Within r2SCAN meta-GGA, Si2Sb2TeSe5 (P1, #1) (remark: doubtful: it includes the strain energy of another functional's geometry) is found to have a ΔH_mix relative to SiSbTe3 (R-3) and SiSbSe3 (R-3) of 3.153 meV/atom.